| formula | symmetry | system | method | remark | result |
|---|---|---|---|---|---|
| K2NaSbCl6 | R3 | neutral Sb-on-Cl antisite (site 1 of 2), 30-atom cell, from the pure elements | GGA-PBEsol | - | defect formation energy 3.38 eV |
| La2Cu2O5 | Pbam | - | HSE03 | - | calculated band gap 0.00 eV |
| trigonal tantalum disilicide (TaSi$_{2}$) | P3$_{1}$12, trigonal | Re$_{Si}$, 1 in 18 | HSE06 | - | substitution energy 2.48 eV |
| Hf5MoSi4 | P4/m | neutral Mo interstitial, 30-atom cell | r²SCAN | - | density of states within about 0.4 eV of the Fermi level 0.424 states/eV per atom |
| ilmenite-type zinc metatitanate | R$\bar{3}$, rhombohedral | Ni$_{Zn}$, 1 in 8 | r²SCAN+rVV10 | - | net spin moment of the cell 2 μB; largest spin moment on one atom 1.666 μB |
| rhombohedral titanium cobalt silicide TiCoSi$_{4}$ | R$\bar{3}$m, rhombohedral | (11$\bar{2}$0) slab, 7.2 Å film | optB86b-vdW | - | density of states within about 0.2 eV of the Fermi level 0.668 states/eV per atom |
| monoclinic Hf$_{4}$Se$_{5}$Te$_{3}$ | Pm, monoclinic | neutral V$_{Hf}$ (next to 3 Se and 3 Te), 24-atom cell, from the pure elements | r²SCAN+D3(BJ) | - | defect formation energy 6.18 eV |
| tetragonal cobalt iron silicide Co$_{2}$FeSi | P4/mmm, tetragonal | Ni$_{Fe}$, 1 in 8 | r²SCAN | - | density of states within about 0.4 eV of the Fermi level 0.324 states/eV per atom; spin polarisation near the Fermi level 5.73 %; net spin moment of the cell 41.8 μB; largest spin moment on one atom 2.984 μB |
| rhombohedral Co$_{3}$Cu$_{4}$ intermetallic | R3m, rhombohedral | (11$\bar{2}$0) slab, 3.7 Å film | r²SCAN+rVV10 | - | net moment 0.83 μB/atom |
| Ge3Si | Pm | Ga substituting for Ge (site 3 of 12), 1 in 24 | r²SCAN | - | lattice constant a 6.848 Å; lattice constant b 3.954 Å; lattice constant c 13.03 Å; mean distance from the doped site to its 4 nearest neighbours 2.411 Å; change in volume per atom 0.058 % |
| tetragonal copper bismuth oxide (Bi$_{2}$CuO$_{4}$) | I4/mmm, tetragonal | Al$_{Cu}$, 1 in 5 | HSE06 | doubtful: it includes the strain energy of another functional's geometry | substitution energy -4.59 eV |
| AgZnGa | P3m1 | (11-20) surface, 8.8 Å film | LDA | doubtful: it includes the strain energy of another functional's geometry | surface energy 0.95 J/m2 |
| tetragonal USiSe | I4/mmm, tetragonal | (100) slab, 3.9 Å film | GGA-PBEsol | - | calculated band gap 0.00 eV |
| monoclinic RbNbOBr$_{4}$ | C2, monoclinic | Ba$_{Rb}$, 1 in 4 | rVV10 | - | net spin moment of the cell 1 μB; largest spin moment on one atom 0.210 μB |
| tetragonal hafnium cobalt phosphide Hf$_{4}$CoP | P4/mcc, tetragonal | (101) slab, 8.1 Å film | HSE06 | - | calculated band gap 0.00 eV |
| rhombohedral calcium ruthenium silver oxide Ca$_{2}$RuAgO$_{6}$ | R3, rhombohedral | neutral V$_{Ag}$, 40-atom cell | Hartree-Fock | doubtful: the cell isn't fully relaxed | net spin moment of the cell 3 μB; largest spin moment on one atom 2.114 μB |
| monoclinic hafnium zirconium nitride Hf$_{3}$Zr$_{2}$N$_{4}$ | C2/m, monoclinic | (110) slab, 9.0 Å film | HSE06 | doubtful: it includes the strain energy of another functional's geometry | surface energy 2.63 J/m2 |
| rhombohedral cadmium bromide (CdBr$_{2}$) | R$\bar{3}$m, rhombohedral | freestanding sheet, 3 layers | HSE06+D3 | - | mean electron mass 0.30 m_e |
| HfRhCuAl | F-43m | Zr substituting for Hf, 1 in 8 | r²SCAN | - | substitution energy 0.08 eV |
| KCrS2 | P-3m1 | (11-20) surface, 5.4 Å film | r²SCAN | - | largest spin moment on one atom 3.182 μB |
| trigonal Mg$_{3}$La$_{3}$Ir$_{2}$Au intermetallic | P31m, trigonal | neutral Mg$_{i}$, 27-atom cell | GGA-PBEsol | - | density of states within about 0.4 eV of the Fermi level 0.633 states/eV per atom |
| rhombohedral MnIr$_{2}$Al$_{4}$ intermetallic | R$\bar{3}$m, rhombohedral | - | MACE-MPA-0 (machine-learned potential) | - | lowest optical phonon at the zone centre (negative if imaginary) 78.93 cm⁻¹ |
| InGaSeTe | P63mc | sheet, 2 layers | HISS+SOC | doubtful | ionization energy 6.26 eV |
| TaMn | Pm-3m | (110) surface, 8.6 Å film | r²SCAN+rVV10 | - | net moment 0.49 μB/atom |